First-principles data

compound & symmetry & system & method & result \\
\hline
TiSTe & - & sheet, +0.75% uniaxial strain in its plane, at right angles to a shortest lattice vector & DFT (PBEsol) & electronic DOS in a window of about ±0.2 eV centered on the Fermi energy 0.302 states/eV per atom; E(ε) − E(0) 0.188 meV/atom; 2D uniaxial stress σ (positive in tension) 0.453 N/m \\
Ba₂TiRuO₆ & P4/mmm, tetragonal & - & DFT (PBE) & electronic DOS in a window of about ±0.2 eV centered on the Fermi energy 0.382 states/eV per atom; spin polarization P close to the Fermi level 18.35 % \\